DFT results

Task: estimate the r²SCAN+rVV10 result for Ba2MnS4 in I4/mmm.
Answer: volume 24.6 Å³ per atom

Q: What does r2SCAN give for LiSr3RhO6 in R-3c?
A: The volume is 13.4 Å³ per atom.

Task: estimate the r2SCAN result for ZrTi7Ni5 in Imm2.
Answer: volume 14.6 Å³ per atom

Task: estimate the r2SCAN result for Tl3Sc2US6 in C2/m.
Answer: volume 24.8 Å³ per atom